F2 adsorbed on hydroxylated β-Ga2O3(010), with 5.8 terminal OH and 5.8 bridging OH per nm², coverage 0.73 per nm², intact by r²SCAN+rVV10 (remark: partly dissociated, with a bond stretched by over 18%; at best metastable, as a reacted form is lower in r2SCAN+rVV10) -> deformation energy of the surface 0.30 eV, deformation energy of the adsorbate 0.78 eV, interaction energy of the deformed adsorbate and surface -1.62 eV, nonlocal dispersion term of the adsorption energy -0.10 eV, zero-point energy change on adsorption 0.03 eV, highest harmonic wavenumber of the adsorbate 514 cm-1
AlP (F-43m) with Se on 1.56% of the P sites (3.8×10²⁰ cm⁻³), periodic array of neutral dopants, at the undoped r2SCAN lattice, no spin-orbit coupling by r2SCAN meta-GGA (remark: not checked against measurements) -> dopant scattering potential for electrons (rms matrix element times cell volume, between states 1.15 Å⁻¹ apart and 0.00 eV from the band edge) 89 eV Å³
bare α-quartz SiO2(0001), closed by siloxane bridges, C atom (in C3H8N; bonded to 3 H and N) of the adsorbed product of the step Hf(NEtMe)4 → Hf(NEtMe)3* + NEtMe*, coverage 0.70 per nm² by PBEsol ΔSCF on r²SCAN+rVV10 geometries (remark: not checked against measurements; the product may have lower forms) -> core-level C 1s binding-energy shift (relative to C bonded to 3 H and N in gaseous Hf(NEtMe)4, a mean over 4 such atoms) 0.76 eV
unpassivated diamond (100) 2×1 with symmetric dimers, C atom (in C8H23HfN4; bonded to 2 H and N, and to C of the surface) of reacted Hf(NMe2)4 (split into C8H23HfN4 (on C) and H (on C)), adsorbed at a surface density of 0.99 × 10¹⁴ per cm² by r²SCAN+rVV10 (remark: other products may be lower) -> shortest bond length C-H 1.09 Å, longest bond length C-H 1.10 Å, bond length C-N 1.52 Å, bond length C-C (to the surface) 1.53 Å, height above the adsorbate-free surface's top heavy atom 1.5 Å
substitutional gallium (Ga_Hf) near the interface in an amorphous HfO₂-on-InGa₃Zn₂O₈ stack, both layers amorphous, a-HfO₂ side, 0.8 Å from interface 2, site with 6 O nearest neighbors by TASK (remark: one site in one model; involves a charge at which the stack's own anions bond to each other; the same calculation in HSE06 missed its lab check) -> effective correlation energy U (charge 0) -0.48 eV
substitutional copper (Cu_In) near the interface in an amorphous HfO₂-on-In₃GaZn₂O₈ stack, both layers amorphous, a-In₃GaZn₂O₈ side, 0.6 Å from interface 2, site with 6 O nearest neighbors by HSE06 hybrid DFT (remark: one site in one model; includes a wider rearrangement of the stack; involves a charge at which the stack's own anions bond to each other; not converged with the cell's size) -> transition level above valence band of amorphous In3GaZn2O8 (+1/0) 1.08 eV, transition level below conduction band of amorphous In3GaZn2O8 (+1/0) 1.19 eV, transition level above valence band of amorphous HfO2 (+1/0) 1.07 eV, transition level below conduction band of amorphous HfO2 (+1/0) 4.49 eV
gaseous Rh(CH3)3F3 by PBE0-D3(BJ)//ωB97X-D3(BJ) (remark: a species has a lower, rearranged form) -> energy of the quartet relative to the doublet 72.2 kJ/mol
bixbyite indium oxide in #206, N(O)–Zn(In) center, charge +3, spin 1/2, on the In site with 6 O at a mean 2.19 Å, about C1 symmetry, nucleus: In with 6 O at 2.11 to 2.36 Å, 3.43 Å from the atom with the most spin by PBEsol on HSE06 geometries -> quadrupole coupling eQVzz/h of ¹¹⁵In 246 MHz, net spin on the atom (in its Voronoi cell) 0.007 electrons
scission of the Si–O bond in the borosilicate glass model cluster Si(OH)₃-OB(OH)₂ by aqueous H₂F₃⁻, extra explicit waters: 3, etchant: 1 M, mechanism: associative by B3LYP-D4/C-PCM (remark: this method missed its lab check) -> Gibbs energy rise at 25 °C (between the two points that set ωB97M-V's barrier) 41.0 kJ/mol
glassy Y₂O₃, one Ar atom, static geometry at the minimum-energy site of one simulation cell, centre 2.14 Å from the closest atom of the guest-free glass, closest contact Ar···Y = 2.73 Å by r²SCAN+rVV10 (remark: a learned potential made the glass; bonds of the glass change) -> harmonic wavenumber of the guest with the glass held still (highest mode) 220 cm-1, harmonic wavenumber of the guest with the glass held still (2nd highest mode) 160 cm-1, harmonic wavenumber of the guest with the glass held still (3rd highest mode) 130 cm-1
amorphous InZnO_x (In/Zn = 1/3), O atom (bonded to 1 In and 3 Zn; 3.38 Å from the defect) at an O vacancy (charge 0; the missing O was bonded to 2 In and 1 Zn; nearest metals In at 2.0 Å, In at 2.1 Å, Zn at 2.6 Å, Zn at 2.8 Å and Zn at 3.4 Å) by HSE06 on r²SCAN geometries (remark: such values missed their lab check; a learned potential made the glass; it may ionize in a larger cell) -> quadrupole coupling C_Q of ¹⁷O 3.22 MHz
zinc-blende ZnS in #216, Na(Zn) center by HSE06 hybrid DFT (remark: not checked against measurements) -> highest stable charge 0.00 e, lowest stable charge -1 e
TiF₄ on C₂H₅-covered, Al-terminated Al₃Ti(110) (C₂H₅ coverage 5.7 nm⁻²), periodic surface cell of 1.4 square nanometres by rev-vdW-DF2 (remark: this method missed its lab check on clean surfaces; the surface itself rearranges; the layer rearranges into a higher form than its reference, and a lower one may exist; an adsorbed state may be short-lived) -> adsorption energy (negative if bound) -0.63 eV, change in adsorption energy from the clean surface (positive if weaker) 1.70 eV
aqueous cleavage of the Si-O bond of SiH2(SiH3)-OH (a cluster model of silicon) by F⁻, extra explicit waters: 3, etchant: 1 M, mechanism: associative by DLPNO-CCSD(T)/CBS//B3LYP-D4 plus ωB97M-V/SMD solvation (remark: this method missed its lab check; no saddle was found, so a constrained structure stands in for it; in ωB97M-V/SMD it lies below a neighboring minimum, so is no barrier from that side) -> Gibbs energy of the second transition state relative to the separated reactants (Si-O breaks and H transfer, 25 °C) 83.8 kJ/mol
gas-phase dissociative ionization e⁻ + BH2(NMe2) → BH2 + NMe2⁺ (rearranged) + 2 e⁻ by PBE0-D3(BJ)//ωB97X-D3(BJ) (remark: not checked against measurements) -> thermochemical threshold energy at 0 K 11.40 eV
α-AlF3(01-12) at its sixfold site, ligand transfer F* + HCl → Cl* + HF, which hands Cl to a top Al atom (originally bonded to 6 F), 1.92 nm² cell by HSE06-D3(BJ)//r²SCAN+rVV10 (remark: r2SCAN+rVV10 missed its lab check on barriers; a higher saddle may lie on the way; a lower path may exist; a more strongly bound state lies off this path; the barrier may be largely the molecule's release from another site; the saddle may be that of another motion) -> overall barrier (largest rise from any state to a later one, desorption included) 1.39 eV